compound; case; method; remark; classical activation energy for hole capture at charge +2, from the CC diagram [eV]; ΔE_b for h⁺ capture (Marcus), initial charge state +2 [eV]
m-HfO₂; Te_O defect, O site in a shell of 3 Hf, mean radius 2.08 Å, charge states +3 and +2 with net moments of 1 μB and 0 μB respectively, the +3 state being metastable; hybrid DFT (HSE06); "it has rearranged away from the named sites; one charge is never the lowest (negative U); the host also self-traps holes; such barriers missed their lab check, and real ones can be far lower"; 0.25; 0.19